Computed values

two-atom system of uncharged Ga and Cd in free space, lowest state found, E(AB) − E(A) − E(B) by scalar-relativistic Hartree-Fock (remark: not checked against measurements) -> E_int at R = 1.3 Å 44.53 eV, E_int at R = 1.4 Å 29.24 eV, E_int at R = 1.5 Å 19.55 eV, E_int at R = 1.6 Å 13.31 eV, E_int at R = 1.8 Å 6.540 eV, E_int at R = 2 Å 3.237 eV
the reaction CH3I* → CH3* + I* on Si-terminated CoSi2(111) by RPBE//rev-vdW-DF2 (remark: the reactant is unbound in this method, so this means little) -> intrinsic activation energy of the surface step, from the adsorbed reactant 0.75 eV
the reaction CH2N* → CH2* + N* on Ru(0001) by harmonic transition-state theory on rev-vdW-DF2 (remark: this method missed its lab check on barriers) -> base-10 logarithm of the forward reaction rate constant in s⁻¹ at 200 °C -0.9, base-10 logarithm of the forward reaction rate constant in s⁻¹ at 300 °C 1.7, base-10 logarithm of the forward reaction rate constant in s⁻¹ at 400 °C 3.5, log10 of the reverse rate constant in s⁻¹ at 300 °C, per site at unit coverages -2.9
O_Se in a puckered GeSe single layer without substrate by dielectric-dependent range-separated hybrid r2SCAN -> preferred charge state when the Fermi level lies at the middle of the band gap 0.00 e, upper limit of the stable charge-state range 0.00 e, q_min (stable charge states) -2 e